First-principles data

| Crystal | Space group | Case | Method | Density of electronic states g(E) within roughly 0.4 eV on either side of the Fermi level [states/eV per atom] |
|---|---|---|---|---|
| Co$_{2}$Al$_{5}$ | #194 | Ti replacing Al (TiAl) (next to 6 Al and 6 Co), 1 out of 20 | TM | 0.311 |